Computed values

At the PBEsol on HSE06 geometries level, Mg_Zr–Si_Zr in monoclinic zirconia (charge -1, spin 1/2, about C1 symmetry, nucleus: Zr with 7 O at 2.09 to 2.19 Å, 2.09 Å from the atom with the most spin) (remark: this charge is never the stable one) shows an e²qQ/h (⁹¹Zr) of -31.7 MHz and an integrated spin magnetization in the atom's Voronoi volume of -0.018 electrons.

At the HSE06 hybrid DFT level, Ti_Hf–H_i in HZO (Pc) (polar orthorhombic phase, Hf and Zr in alternate (001) planes, charge -2, spin 1/2, about C1 symmetry, nucleus: Zr with 7 O at 2.05 to 2.25 Å, 3.42 Å from the atom with the most spin) (remark: not checked against measurements) shows an e²qQ/h (⁹¹Zr) of -20.8 MHz and an asymmetry parameter η of 0.67.